{"compound": "Li3NbO4", "space_group": "Pmn21", "method": "r²SCAN", "remark": "the crystal is unstable", "oxidative stability limit versus lithium [V]": 3.43, "reductive stability limit versus lithium metal [V]": 1.32, "width of the electrochemical stability window vs. Li [V]": 2.11}
{"compound": "orthorhombic lithium orthotitanate (Li4TiO4)", "space_group": "Cmcm, no. 63", "method": "r²SCAN", "oxidative stability limit versus lithium [V]": 2.97, "reductive stability limit versus lithium metal [V]": 0.17, "Li capacity of the first oxidation step [mAh/g]": 96, "theoretical Li capacity of the first reduction plateau [mAh/g]": 576, "width of the electrochemical stability window vs. Li [V]": 2.80}